Computed values

Al at an Ta site in a-TaC (site average) was studied in r2SCAN (remark: not checked against measurements; a learned potential made the glass; some hops don't start from their lowest state; only 2 sites gave a value; sites were chosen for an easy hop of the host's atom), where its binding energy with an adjacent tantalum vacancy, positive when binding is favorable equals -0.04 eV and its ΔQ relative to Ta self-diffusion (ΔE<sub>m</sub> − E<sub>b</sub>, vacancy mechanism, E<sub>b</sub> > 0 for attraction) equals -1.11 eV.
Within RPBE on r²SCAN geometries, Pd at an Ta site in a-Ru<sub>50</sub>Ta<sub>50</sub> (site average) (remark: not checked against measurements; a learned potential made the glass; only 2 sites gave a value; sites were chosen for an easy hop of the host's atom) is found to have a binding energy with an adjacent tantalum vacancy, positive when binding is favorable of 0.04 eV and a jump barrier into an adjacent tantalum vacancy of 0.99 eV.